Calculated properties

r²SCAN predicts that a Si vacancy with N in place of C beside it near the interface of nitrided SiO2 on the polar faces of 4H-SiC (3.2 Å into the 4H-SiC from interface 1, the Si face, (0001), of 4H-SiC against nitrided SiO2) (remark: one site in one model; includes a wider rearrangement of the stack; a broken-symmetry spin state; the same calculation in HSE06 missed its lab check) has a Fermi level above the 4H-SiC VBM at which charge states +1 and 0 have equal formation energy of 0.00 eV.